compound & space group & functional & result \\
\hline
tetragonal ZrFeAs$_{2}$ & #129 & r²SCAN & avg. Bader charge (Zr) 1.65 e; avg. Bader charge (Fe) 0.30 e; avg. Bader charge (As) -0.98 e \\
Ga2O3 & Pbcn & r²SCAN & avg. Bader charge (Ga) 1.99 e; avg. Bader charge (O) -1.33 e \\
triclinic C$_{11}$H$_{9}$CeN$_{2}$O$_{7}$ & #2 & r2SCAN+rVV10 & avg. Bader charge (N) -1.34 e; avg. Bader charge (H) 0.27 e; avg. Bader charge (Ce) 2.29 e; avg. Bader charge (C) 0.63 e; avg. Bader charge (O) -1.28 e \\
tetragonal LaMgPt$_{2}$Al & #119 & r²SCAN & avg. Bader charge (La) 1.65 e; avg. Bader charge (Mg) 1.57 e; avg. Bader charge (Pt) -2.43 e; avg. Bader charge (Al) 1.65 e \\
monoclinic La$_{3}$AgSn & #12 & r²SCAN & avg. Bader charge (La) 0.96 e; avg. Bader charge (Ag) -1.25 e; avg. Bader charge (Sn) -1.63 e \\
tetragonal Ca$_{2}$YMg$_{3}$ & #123 & r²SCAN & avg. Bader charge (Ca) 1.20 e; avg. Bader charge (Y) 0.91 e; avg. Bader charge (Mg) -1.10 e \\
Mg3Au2Bi & P4/mmm & r²SCAN & avg. Bader charge (Mg) 1.58 e; avg. Bader charge (Au) -1.89 e; avg. Bader charge (Bi) -0.96 e \\
tetragonal ordered Ge$_{0.5}$Si$_{0.5}$O$_{2}$ & #82 & r²SCAN & avg. Bader charge (Ge) 2.60 e; avg. Bader charge (Si) 3.34 e; avg. Bader charge (O) -1.49 e \\
Ti5TaRh6 & Immm & r²SCAN & avg. Bader charge (Ti) 1.43 e; avg. Bader charge (Ta) 0.78 e; avg. Bader charge (Rh) -1.32 e \\
orthorhombic Fe$_{14}$IrGe & #65 & r²SCAN & avg. Bader charge (Fe) 0.11 e; avg. Bader charge (Ir) -1.18 e; avg. Bader charge (Ge) -0.32 e \\
hexagonal La$_{3}$Mg$_{3}$Pd$_{2}$Au & #189 & r²SCAN & avg. Bader charge (La) 1.30 e; avg. Bader charge (Mg) 1.25 e; avg. Bader charge (Pd) -2.23 e; avg. Bader charge (Au) -3.17 e \\
cubic Li$_{4}$(BH$_{4}$)(NH$_{2}$)$_{3}$ & #199 & r²SCAN & avg. Bader charge (Li) 0.89 e; avg. Bader charge (B) 1.78 e; avg. Bader charge (N) -1.51 e; avg. Bader charge (H) -0.08 e \\
hexagonal Gd$_{3}$CuSiS$_{7}$ & #173 & r²SCAN & avg. Bader charge (Gd) 1.95 e; avg. Bader charge (Cu) 0.39 e; avg. Bader charge (Si) 2.71 e; avg. Bader charge (S) -1.28 e \\
rhombohedral germanium(IV) sulfate & #146 & r²SCAN & avg. Bader charge (Ge) 2.70 e; avg. Bader charge (S) 4.08 e; avg. Bader charge (O) -1.36 e \\
SrScPd & P4/nmm & r²SCAN & avg. Bader charge (Sr) 1.23 e; avg. Bader charge (Sc) 1.37 e; avg. Bader charge (Pd) -2.59 e \\
monoclinic Sc$_{2}$W$_{4}$Zn$_{3}$C$_{3}$ & #15 & r²SCAN & avg. Bader charge (Sc) 1.60 e; avg. Bader charge (W) 0.82 e; avg. Bader charge (Zn) -0.43 e; avg. Bader charge (C) -1.72 e \\